First-principles data

* trigonal dititanium carbide (R-3m, No. 166): r²SCAN resistivity times mean free path 12.2 10⁻¹⁶ Ω m², resistivity times mean free path, along the best axis 10.3 10⁻¹⁶ Ω m², resistivity times mean free path, along the worst axis 18.8 10⁻¹⁶ Ω m², spin polarisation of the current, negative for the minority spin 0.00 %